First-principles data

wurtzite GaN, scandium–vacancy complex (Sc_Ga–V_Ga), charge -1, spin 1, about Cs symmetry, nucleus: Ga with 4 N at 1.92 to 1.94 Å, 1.93 Å from the atom with the most spin, mean of 2 alike by DD-PBE0 on HSE06 geometries => nuclear quadrupole coupling constant (NQCC) of gallium-69 9.43 MHz, spin density integrated over the atom's Voronoi cell -0.002 electrons
beta-Ga2O3, calcium–lithium complex (Ca_Ga–Li_i), charge +1, spin 1/2, on the Ga site with 6 O at a mean 2.00 Å, about C1 symmetry, nucleus: Ga with 6 O at 1.94 to 2.07 Å, 4.39 Å from the atom with the most spin by DD-PBE0 on HSE06 geometries => nuclear quadrupole coupling constant (NQCC) of gallium-69 11.3 MHz, spin density integrated over the atom's Voronoi cell 0.000 electrons